Calculated properties

MgSc3Au2 (P4/mmm), neutral Au-on-Sc antisite (14-fold site), 54-atom cell by DFT (PBEsol) => density of states within about 0.4 eV of the Fermi level 0.852 states/eV per atom
triclinic ordered Ge2.5Si2.5C (P1), neutral v_Ge (site 4 of 5), 24 atoms per supercell by hybrid DFT (HSE06) => density of states within about 0.4 eV of the Fermi level 0.153 states/eV per atom
triclinic Y6Sb2As3Te (P-1), W_Sb, sublattice concentration 1/6 by DFT (PBEsol) => density of states within about 0.4 eV of the Fermi level 0.334 states/eV per atom
CrSi4P4 (P1), neutral Si interstitial, 36-atom cell by DFT (r2SCAN) => density of states within about 0.4 eV of the Fermi level 0.151 states/eV per atom, spin polarisation near the Fermi level -68.16 %, net spin moment of the cell 6 μB, largest spin moment on one atom 2.487 μB
tetragonal V2CrCo (P4/mmm), Cu_Co, sublattice concentration 1/8 by DFT (r2SCAN) (remark: doubtful) => density of states within about 0.4 eV of the Fermi level 0.800 states/eV per atom, spin polarisation near the Fermi level 50.81 %, net spin moment of the cell 8.062 μB, largest spin moment on one atom 1.316 μB
monoclinic La2Ag2Al3 (C2/m) by TM => density of states within about 0.4 eV of the Fermi level 0.642 states/eV per atom
monoclinic Mg4PdAg2Sn (C2/m) by DFT (r2SCAN) => density of states within about 0.4 eV of the Fermi level 0.270 states/eV per atom
tetragonal Hf5PtZn4 (P4/mmm), Hg_Zn (next to 8 Hf, 1 Pt and 5 Zn), sublattice concentration 1/16 by DFT (r2SCAN) => density of states within about 0.4 eV of the Fermi level 0.538 states/eV per atom